According to DD-PBE0 on HSE06 geometries, Cu on Si's site in 4H-SiC [P63mc] (4H polytype, charge 0, spin 3/2, on the hexagonal site of Si, about C3v symmetry, nucleus: Si with 4 C at 1.86 to 1.90 Å, 3.1 Å from the atom with the most spin, mean of 3 alike) (remark: the isotropic part lacks core polarization) has an isotropic hyperfine interaction with the ²⁹Si nucleus of 3.71 MHz and a silicon-29 dipolar hyperfine coupling constant (A∥ − A_iso)/2 of -0.61 MHz.

At the HSE06 hybrid DFT level, an In–B defect pair (In_Si–B_Si) in Si (charge -1, spin 1/2, about C3v symmetry, nucleus: Si with 1 B at 2.04 Å and 3 Si at 2.39 Å, 2.04 Å from the atom with the most spin, mean of 3 alike) (remark: the isotropic part lacks core polarization) shows an isotropic hyperfine interaction with the ²⁹Si nucleus of 17.5 MHz and a silicon-29 dipolar hyperfine coupling constant (A∥ − A_iso)/2 of -0.99 MHz.

According to PBEsol on HSE06 geometries, a N–Ga defect pair (N_O–Ga_Si) in low quartz (SiO₂) (charge +1, spin 1/2, about C1 symmetry, nucleus: Si with 4 O at 1.58 to 1.73 Å, 2.83 Å from the atom with the most spin) (remark: the isotropic part lacks core polarization) has an isotropic hyperfine interaction with the ²⁹Si nucleus of 7.51 MHz and a silicon-29 dipolar hyperfine coupling constant (A∥ − A_iso)/2 of -0.52 MHz.

At the r²SCAN on HSE06 geometries level, substitutional Fe on the Si site in β-Si₃N₄ [No. 176] (charge 0, spin 2, about Cs symmetry, nucleus: Si with 4 N at 1.71 to 1.74 Å, 3.08 Å from the atom with the most spin, mean of 6 alike) (remark: the ground state is unsure; the isotropic part lacks core polarization) shows an isotropic hyperfine interaction with the ²⁹Si nucleus of -3.99 MHz and a silicon-29 dipolar hyperfine coupling constant (A∥ − A_iso)/2 of -0.67 MHz.